Computed values

wurtzite gallium nitride, gold at the gallium position, charge 0, spin 1, about Cs symmetry, nucleus: Ga with 4 N at 1.94 to 1.95 Å, 3.23 Å from the atom with the most spin
functional: DD-PBE0 on HSE06 geometries
remark: the ground state is unsure; the isotropic part lacks core polarization
isotropic hf interaction constant a of ⁶⁹Ga: -23.0 MHz
Ga-69 dipolar hyperfine constant A_dip (A∥ = A_iso + 2A_dip): 1.11 MHz

clean Ir(111), band of the antisymmetric C-H stretch of CH3 bonded to Ir (2 modes per cell) at the reacting site before the step Me* → CH2* + H* (earlier: Me is adsorbed alone), cell area 1.0 nm²
functional: rev-vdW-DF2
mean length of the bonds involved in the stretch: 1.100 Å

unpassivated a-InGaZnO4 surface, reaction SiH2Cl2 → SiH2Cl* + Cl* (dissociative adsorption), 1.16 nm² supercell
functional: RPBE//r²SCAN+rVV10
remark: not checked against measurements; one patch of a glass that a learned potential made
adsorption energy E_ads of the reactant (negative = exothermic): -0.30 eV

diffusion of the Ni vacancy in bulk Pnma NiSi
functional: r²SCAN+rVV10
remark: the same calculation in r2SCAN missed its lab check
diffusion barrier: 2.14 eV

cubic diamond (carbon), interstitial carbon, spin magnetic moments of 0 and 1 μB in charge states 0 and -1, respectively
functional: DD-r²SCAN
remark: the spin is unsure; may be a broken-symmetry spin state; such values missed their lab check
ΔE_rel at q = 0, initial geometry q = -1: 0.06 eV
Huang–Rhys factor in charge state 0, starting from the geometry of charge state -1: 0.66
energy of the effective phonon mode at charge 0, 1D configuration coordinate for the 0/-1 transition: 96 meV
ΔE_rel at q = -1, initial geometry q = 0: 0.06 eV
Huang–Rhys factor in charge state -1, starting from the geometry of charge state 0: 0.65
energy of the effective phonon mode at charge -1, 1D configuration coordinate for the 0/-1 transition: 95 meV

the reaction Ru(cyclo[CCHCHCHCHCH])(chd)* → Ru(chd)* + cyclo[CCHCHCHCHCH]* on Al/Ru-terminated RuAl(110), chd: 1,3-cyclohexadiene
functional: RPBE//rev-vdW-DF2
remark: an adsorbate's ring lies on the surface, and has nearly left its metal
Ea from the adsorbed reactant: 1.21 eV

HfF4(100), ligand transfer F* + HI → I* + HF, which hands I to a top Hf atom (originally bonded to 6 F), 1.52 nm² surface cell
functional: ωB97M-V//r²SCAN+rVV10
remark: r2SCAN+rVV10 missed its lab check on barriers; a lower path may exist
ΔE‡ relative to the adsorbed state: 0.85 eV
transition-state energy vs. reactants at infinite separation: 0.19 eV
transition-state energy relative to the adsorbed products: 0.30 eV
overall activation energy with desorption included, taken as the largest climb from any state to a later one: 1.04 eV

Mo(110), with half a layer of O in threefold hollows (2×1), band of the in-plane vibration of H bonded to three Mo (mixed with the up-and-down vibration of H bonded to three Mo; the higher in wavenumber of 2 such; 2 modes per cell) at the reacting site after the step H2 → H* + H* (H2 dissociates at a bond to H), 1.1 nm² cell
functional: r²SCAN+rVV10
remark: such values missed their lab check in r2SCAN+rVV10; the product may have lower forms
ν̃_harm of the band's lowest-wavenumber component: 826 cm-1
highest harmonic frequency in the band: 858 cm-1

CuAu-type In0.5Ga0.5As, silver at the gallium position, spin magnetic moments of 0 and 1 μB in charge states 0 and -1, respectively
functional: DD-r²SCAN
remark: the spin is unsure; such barriers missed their lab check, and real ones can be far lower
classical electron-capture energy barrier from the crossing of the configuration-coordinate curves, initial charge 0: 0.76 eV
activation barrier for capture of an electron at charge 0, Marcus model: 1.02 eV
classical hole trapping barrier from configuration-coordinate potential energy curves, defect charge -1 before capture: 0.12 eV
Marcus barrier for hole capture in charge state -1: 0.09 eV

beta-gallium oxide, pair made of beryllium at the gallium position and zirconium at the gallium position, charge 0, on the Ga site with 4 O at 1.84 to 1.87 Å and the Ga site with 6 O at 1.94 to 2.08 Å, atom: O with 1 Be at 1.74 Å, 1 Ga at 1.97 Å and 1 Zr at 1.97 Å, 1.7 Å from the defect
functional: r2SCAN
O Bader charge q (ground state): -1.37 e
O Bader charge variation ΔQ with respect to the perfect lattice: -0.07 e

aqueous cleavage of the Si-C bond of Si(OH)F2-CH2SiH3 (a cluster model of SiC or SiCO) by water (helped by ethylenediamine), 3 additional explicit water molecules, 1 M etchant, associative mechanism
functional: PBE0-D3(BJ)/SMD//B3LYP-D4
remark: this method missed its lab check; the change with temperature is unreliable
common logarithm of the transition-state theory (TST) rate per bond per second in 1 molar etchant at 80 °C: -6.8

(001) MgO/ZnO superlattice in the rock-salt structure, alternating 2 and 1 cation planes, zero stress
functional: LDA
remark: not checked against measurements
total energy referenced to 0.667 NaCl-type MgO plus 0.333 wurtzite-type ZnO: 60.9 meV per formula unit

missing O atom with Cl added, near the boundary of amorphous HfO2 on amorphous SiO2, in the amorphous HfO2, 5.5 Å away from interface 1
functional: HSE06
remark: one site in one model; shallow levels aren't counted; includes a wider rearrangement of the stack; its depth differs with its charge
stable charge state q at EF = EV (amorphous HfO2): 3 e
most stable charge state when EF lies at the CBM of a-HfO2: -1 e

V_O defect in the vicinity of the interface between HfO2/SiO2 and Si0.75Ge0.25(001) coherently strained to Si, d = 2.5 Å from interface 1 (upper Si0.75Ge0.25(001)/a-SiO2 interface) into amorphous SiO2, coordinated by 2 Si
functional: HSE06
remark: one site in one model; one charge is only metastable; this method missed its lab check
thermodynamic charge-state transition energy (+2/0) from the valence band top of Si0.75Ge0.25: -1.25 eV
CTL (+2/0) depth below the Si0.75Ge0.25 CBM: 2.16 eV
+2/0 CTL referenced to the VBM of amorphous SiO2: 2.78 eV
CTL (+2/0) depth below the a-SiO2 CBM: 4.69 eV
+2/0 CTL referenced to the VBM of amorphous HfO2: 2.20 eV
CTL (+2/0) depth below the a-HfO2 CBM: 3.35 eV

titanium disilicide (space group Fddd), dissolved Sb, chemical potentials bounded by the elemental phases or spontaneous vacancy formation, competing compounds not considered
functional: PBEsol on r²SCAN geometries
remark: not checked against measurements
equilibrium Ea for interstitial diffusion from the ground-state site, Ti-rich: 5.32 eV
equilibrium Ea for interstitial diffusion from the ground-state site, Si-rich: 4.31 eV

pristine NiAl (110) facet, C atom (in a molecule with no bond to the surface; bonded to H, 2 C and Pt; one of 4 alike) of intact adsorbed Pt(MeCp)Me3, adsorption density 1.08 nm⁻²
functional: r²SCAN ΔSCF on r²SCAN+rVV10 geometries
remark: not checked against measurements
core-level C 1s binding-energy shift (relative to C bonded to H, 2 C and Pt in gaseous Pt(MeCp)Me3, a mean over 4 such atoms, after adding the adsorbate-free surface's work function): -0.75 eV
initial-state part of the C 1s shift (relative to C bonded to H, 2 C and Pt in gaseous Pt(MeCp)Me3, a mean over 4 such atoms, after adding the adsorbate-free surface's work function): 0.66 eV
final-state (screening) part of the C 1s shift (relative to C bonded to H, 2 C and Pt in gaseous Pt(MeCp)Me3, a mean over 4 such atoms, after adding the adsorbate-free surface's work function): -1.41 eV

gaseous ClF2, name: chlorine difluoride
functional: binary-encounter-Bethe (BEB) theory on G0W0 levels//ωB97X-D3(BJ)
remark: this method missed its lab check
total electron-impact ionization cross section at the peak: 5.58 Å²

baddeleyite-type hafnium oxide, pair made of barium at the hafnium position and interstitial copper, charge -1, atom: O with 2 Hf at 1.99 to 2.11 Å, 1 Cu at 2.04 Å and 1 Ba at 2.46 Å, 2.0 Å from the defect
functional: PBEsol ΔSCF on r²SCAN geometries
remark: such values missed their lab check
oxygen 1s core-electron binding energy minus its value at the same site in the defect-free lattice: -0.41 eV
O 1s core-level binding energy shift relative to the average over O sites in the perfect crystal: -0.65 eV

Al2 Sc1 (space group Fd-3m), free-standing 0.95 nm diameter [110] nanowire, 21 atoms per unit cell, composition Al14Sc7
functional: r2SCAN
remark: magnetic here, unlike the bulk, perhaps spuriously
average bond length change upon relaxation from the ideal cut: -1.4 %
greatest width of the nanowire between atomic centres: 8.2 Å

one S atom on free-standing monolayer h-BN with a four-atom hole (one N and its three neighbours) whose 6 rim atoms are replaced by O, where it lands
functional: r²SCAN+rVV10
out-of-plane distance from the sheet's midplane: 2.25 Å
Bader effective charge of S: 0.00 e
m_S within the PAW augmentation sphere: 1.13 Bohr magnetons
shortest distance between the guest S and the O atoms of the sheet: 3.26 Å
shortest distance between the guest S and the B atoms of the sheet: 3.50 Å
displacement of the most displaced sheet atom: 0.13 Å

amorphous In-Zn oxide (In:Zn = 1:5), O atom (neighbours Zn at 2.02 Å (which has 3 O), Zn at 2.05 Å (4 O), Zn at 2.08 Å (4 O), Zn at 2.11 Å (4 O), Zn at 2.17 Å (4 O); 2.75 Å from the defect) at an O vacancy (charge 0; the missing O was bonded to 4 Zn; nearest metals Zn at 1.7 Å, Zn at 1.8 Å, Zn at 1.9 Å, Zn at 2.1 Å and Zn at 3.2 Å)
functional: HSE06 on r²SCAN geometries
remark: such values missed their lab check; a learned potential made the glass; it may ionize in a larger cell
¹⁷O quadrupolar coupling constant C_Q: 2.21 MHz
quadrupole asymmetry parameter η: 0.36

S-doped wurtzite Zn0.67Mg0.33O (8.33% anion substitution), zero stress, one Zn32Mg16O44S4 SQS supercell, best unconstrained minimum-energy path found for switching 48 f.u.
functional: HSE06 on r²SCAN+rVV10 geometries
calculated band-gap energy (at the transition state): 3.11 eV

tetragonal (P42/nmc) HfO2 with Y on 12.5% of the cation sites and charge-compensating vacancies on 3.12% of the O sites, the dopants clustered on neighbouring sites, σ = 0, Hf28Y4O62 supercell
functional: r²SCAN+rVV10
remark: this method missed its lab check
ΔE relative to the polar Pca2_1 phase: -3.3 meV per formula unit

additional silver atom in the amorphous Al3O3N matrix, charge 0 e, most stable site in each amorphous cell, cell-averaged
functional: HSE06 on r²SCAN geometries
remark: not checked against measurements; a learned potential made the glass
formation energy with μ_Ag set to the energy of an isolated Ag atom: 0.70 eV